Task: estimate the MACE-MPA-0 (machine-learned potential) result for the (110) face of HfTiCu in No. 129 (6.5 Å film).
Answer: γ_surf 1.7 J m⁻²

Task: estimate the PBEsol result for the (110) face of Ag2ZnSiS4 in No. 31 (10.0 Å film).
Answer: γ_surf 0.2 J m⁻²

Q: What does LDA give for the (110) face of ScIrBi in No. 216 (9.0 Å film)?
A: The γ_surf is 1.3 J m⁻².

Q: What does HSE06 give for the (010) face of Co6Ni3Cu in No. 38 (12.3 Å film) (remark: doubtful: it includes the strain energy of another functional's geometry)?
A: The γ_surf is 1.8 J m⁻².

Q: What does rigid-ion Morse (force field) give for the (11-20) face of lithium niobate-type MgTiO3 (5.1 Å film)?
A: The γ_surf is 1.7 J m⁻².

Q: What does HSE06 give for the (010) face of CsTlF2 in No. 12 (8.3 Å film)?
A: The γ_surf is 0.1 J m⁻².

Q: What does PET-OMat-S (machine-learned potential) give for the (100) face of CrRu3 in No. 44 (8.0 Å film)?
A: The γ_surf is 2.9 J m⁻².

Q: What does PET-OMat-S (machine-learned potential) give for the (101) face of Pd5Cu4 in No. 139 (13.4 Å film)?
A: The γ_surf is 1.5 J m⁻².